DFT results

compound; case; method; remark; adsorption-induced vacuum level shift ΔE_vac (relative to the surface without adsorbate) [eV]
hydroxylated monoclinic (-111) HfO2 with surface densities of 2.3 × 10¹⁴ cm⁻² terminal OH, 2.3 × 10¹⁴ cm⁻² bridging OH and 2.3 × 10¹⁴ cm⁻² H2O; adsorbed product of the step O-H* + InMe3 → O-InMe2* + CH4, surface coverage 0.76 nm⁻²; r2SCAN on r2SCAN+rVV10 geometries; the product may have lower forms; -0.10